Simulation summary

Co2Si (space group Pnma), randomly distributed Si_Co substitutional defects, defect site fraction 6.2/100 overall, 9% on Co sites, FM initial guess, static ions, mean over x, y and z
functional: LDA + Kubo-Greenwood on PBEsol geometries
remark: may be somewhat high, as the method gives the perfect crystal a resistivity too; the host has few or slow carriers, so it may be off severalfold; any ferromagnetism of this host is weak, and may not be real
residual resistivity of one spin channel alone (spin parallel to the starting moments): 320 μΩ cm
residual resistivity of one spin channel alone (spin antiparallel to the starting moments): 370 μΩ cm

Ni3Al (space group Pm-3m), antisite mixing between the sublattices, Bragg–Williams S = 0.90 (1 perfect order, 0 complete disorder), ferromagnetic initial moments, no thermal vibrations, orientationally averaged
functional: PBEsol + Kubo-Greenwood
remark: not checked against measurements; spin-orbit coupling, which is left out, would probably raise it; functionals differ widely on it; any ferromagnetism of this host is weak, and may not be real
residual resistivity of one spin channel alone (spin parallel to the starting moments): 79 μΩ cm
residual resistivity of one spin channel alone (spin antiparallel to the starting moments): 130 μΩ cm